Q: What does r²SCAN give for HfAuAl in P-6m2?
A: The N(E) within ~0.2 eV of E_F is 0.434 states/eV per atom and the average Fermi velocity is 5.626 10⁵ m/s.

Q: What does r²SCAN give for MgAl11N8As4 in P3m1 (middle pair)?
A: The a-axis lattice constant is 6.690 Å, the cell length c is 17.09 Å and the minimum distance between the two magnesium atoms is 4.408 Å.

Q: What does HSE give for a neutral Hf-on-Sn antisite (site 1 of 2) in HfZrSn2S8 in I-4m2 (24-atom cell)?
A: The average nearest-neighbor outward relaxation at the defect site is -0.021 Å and the largest displacement magnitude among host-lattice atoms is 0.075 Å.

Q: What does GGA-PBEsol give for Cs2TaVCl12 in P2/m (remark: doubtful)?
A: The average electron effective mass is 2.47 m₀.